DFT results

We ran DFT-LDA on a parallel bilayer of GaSe-type InS on SnSe2 in AbC BccB stacking (sites lettered from the bottom, anions in capitals, strained to a common lattice) (remark: not checked against measurements) and found that its VB edge position relative to E_vac on the upper side is -6.155 eV and its energy of the conduction band bottom with the top-side vacuum level set to zero is -5.473 eV. We ran rev-vdW-DF2//r2SCAN+rVV10 on the reaction O-H* + Ti(C5Me5)(OMe)3 → O-Ti(C5Me5)(OMe)2* + MeOH (first ligand exchange) on α-cristobalite SiO2(101) with a single-silanol density of 4.9 nm⁻² (1.63 nm² supercell) (remark: r2SCAN+rVV10 missed its lab check on barriers) and found that its Ea (from the adsorbed state) is 0.34 eV, its saddle-point energy relative to the reactant asymptote is -0.83 eV, its back-reaction barrier from the surface-bound products is 0.56 eV and its overall barrier for reaction and desorption, taken as the largest uphill energy difference from any earlier to any later state is 0.44 eV. We ran optB88-vdW//rev-vdW-DF2 on the reaction MoCp2Cl2* → MoCp2Cl* + Cl* on Mo(110) (remark: this method puts whole depositions too far uphill; an adsorbate's ring lies on the surface, and has nearly left its metal) and found that its reaction energy for separately adsorbed reactants and products is -3.10 eV. We ran PW6B95-D3(BJ)//ωB97X-D3(BJ) on the gas-phase ligand exchange Pt(acac)2 + Al(CH3)2Cl → Pt(acac)Cl + Al(acac)(CH3)2 (acac: acetylacetonate) (remark: not checked against measurements; a run didn't converge) and found that its TS enthalpy at 298 K relative to separated reactants (singlet pathway, step 1 of 2) is -13.9 kJ mol⁻¹. When the Mg_3 cluster on the clean wurtzite ZnO(10-10) surface (prior to any reaction with the substrate) is calculated with rev-vdW-DF2 (remark: the same calculation in r2SCAN+rVV10 missed its lab check; a larger cell may hold a lower, longer shape; rests on an intact structure that is metastable against reacting with the surface), the E(heaped or upright) − E(flat-lying) is 0.49 eV. When B_Si-Vac_O in zircon-type HfSiO4 (charge +2, spin 1/2, about Cs symmetry, nucleus: Hf with 8 O at 2.10 to 2.31 Å, 4.07 Å from the atom with the most spin) is calculated with HSE (remark: the isotropic part lacks core polarization), the Hf-177 isotropic HFCC is -8.20 MHz and the axial part (A∥ − A_iso)/2 of the ¹⁷⁷Hf hyperfine tensor is 0.87 MHz. We ran optB88-vdW//rev-vdW-DF2 on the reaction Ti(N(CH3)2)2Cl2* → Ti(N(CH3)2)Cl2* + N(CH3)2* on Si-terminated C54-TiSi2(111) precovered with 8.8 Cl per nm² (1.36 nm² cell) (remark: the same calculation in rev-vdW-DF2 missed its lab check on clean surfaces' barriers; the surface itself rearranges; counts from the reactant's rearranged layer; the top may be too high, as its layer is in a higher form than the reactant's; the search may have missed a lower arrangement of the layer; may include a further rebuilding of the surface; DFT didn't follow the whole path) and found that its TS energy vs. gas-phase reactant is 3.11 eV. We ran GGA-PBEsol on Nb (space group No. 229) (pure shear stress on the (110) plane in the [1-10] direction) (remark: not checked against measurements; in r2SCAN an instability sets in before the peak) and found that its engineering shear strain γ at the ideal shear strength is 20 %. When the Si-Si bond of SiH2-Si on an edge of an H-terminated ten-atom silicon cluster (a (100) surface model), oxidized by peroxyacetic acid in the presence of HF in water (extra explicit H2O: 3, etchant: 1 M and preassociated, oxidation: multistep) is calculated with ωB97M-V/SMD//B3LYP-D4 (remark: this method missed its lab check), the electronic energy of the pre-reaction complex with respect to the separated reactants is -31.2 kJ mol⁻¹, the electronic energy of the first transition state (Si-O bond formation) relative to the separated reactants is 56.5 kJ mol⁻¹, the electronic energy of the intermediate adduct with respect to the isolated reactants is 43.3 kJ mol⁻¹, the electronic energy of the second transition state relative to the separated reactants (Si-O forms, Si-Si breaks and O-O breaks) is 63.6 kJ/mol and the ΔEel(separated reactants → product complex) is -504.8 kJ mol⁻¹. We ran r2SCAN+rVV10 on the etch step *Al + *NH2 + HCl(g) + H2O(g) → *Al-Cl + H2O(g) + NH3(g) (HCl turning NH2 into NH3, with H2O as the proton's relay) on NH2/H-terminated AlN(10-10) (one NH2 per surface Al, one H per surface N) (0.93 nm² surface cell) (remark: not checked against measurements; a higher saddle may lie on the way; the saddle covers only a later part of the step) and found that its Ea from the start of the path is 1.35 eV, its saddle-point energy relative to the separated-reactant asymptote is -1.05 eV and its overall reaction barrier, taken as the greatest climb from any state to a later one on the energy profile including desorption is 1.48 eV. We ran r²SCAN on an O atom (bonded to 1 Ga and 2 Zn; 3.14 Å from the defect) (the lower in coupling of 2 such) at an O vacancy (charge 0; the missing O was bonded to 1 Ga and 3 Zn; nearest metals Ga at 1.4 Å, Zn at 1.7 Å, Zn at 1.7 Å, Zn at 2.3 Å and Zn at 3.3 Å) in amorphous In-Ga-Zn-O (In:Ga:Zn = 1:1:2) (remark: such values missed their lab check; a learned potential made the glass) and found that its nuclear quadrupole coupling constant C_Q of ¹⁷O is 4.58 MHz and its ηQ is 0.30. When the reaction CH4(g) + H* → CH3* + H2(g) (exchange with a surface group; the two bonds swap partners) at a surface Si atom on H-covered 4H-SiC(11-20) (1.07 nm² cell) is calculated with transition-state theory on rev-vdW-DF2//r2SCAN+rVV10 (remark: not checked against measurements), the log10(r/s⁻¹) per free site from the gas at 1 Torr and 1100 °C is -8.0, the log10(r/s⁻¹) per free site from the gas at 1 Torr and 1350 °C is -6.1 and the log10(r/s⁻¹) per free site from the gas at 1 Torr and 1600 °C is -4.6.